WC gives MnBi2S4 (R-3m) a net moment of 0.7 μB per atom.
DFT-PBE gives the (111) surface of GdPt3 (Pm-3m) (7.1 Å thick film) a net moment of 1.8 μB per atom.
DFT-PBEsol gives the (100) surface of Fe2Co (Fmmm) (4.2 Å thick film) a net moment of 2.5 μB per atom.
DFT-PBE gives Co2NiAl (I4/mmm) a net moment of 0.7 μB per atom.
rev-vdW-DF2 gives the (110) surface of B2 HfCo (Pm-3m) (11.0 Å film) (remark: not the ground state) a net moment of 0.0 μB per atom.
DFT-PBE predicts that fcc iron (Fm-3m) (remark: not the ground state) has a net moment of 1.0 μB per atom. When Fe (fcc, Fm-3m) is measured, the saturation moment per atom is 2.5 μB (film, metastable fcc, epitaxial, high-spin, lattice constant 3.65 A).
PW91 predicts that a (0001) thin film of FeCo2 (parent-cubic {111} orientation, thickness of about 12 Å, with replacement of the outermost cobalt by platinum) (remark: doubtful) has a net moment of 1.5 μB per atom.
DFT-PBE gives FeGeNi4O8 (F-43m) (remark: not the ground state; doubtful) a net moment of 0.9 μB per atom.